Computed values

orthorhombic WPt$_{2}$Cu in #65 by PET-OMat-S (machine-learned potential) → V/N 14.7 Å³ per atom